crystal & system & method & strain energy [meV per atom] & mean in-plane stress σ$_∥$ (positive = tensile) [GPa] \\
\hline
AlN & +1.5% biaxial strain in the (0001) plane, other dimensions held & PET-OMAD-S+D3(BJ) (machine-learned potential) & 7.165 & 7.188 \\